Within r²SCAN+rVV10, a surface O atom (bonded to H and Si, and to Hf of the adsorbate; level with the adsorbate-free surface's top heavy atom) beside the adsorbed product of the step O-Hf(OMe)3* + H2O → O-Hf(OH)(OMe)2* + MeOH (earlier: Hf(OMe)4 monomer binds at O-H and loses OMe as MeOH) on α-cristobalite SiO2(101) with 4.9 single silanols per nm² (coverage 0.61 per nm²) (remark: the product may have lower forms) is found to have a d(O–H) of 0.97 angstrom, a d(O–Si) of 1.66 angstrom and a surface–adsorbate O–Hf bond length of 2.35 angstrom.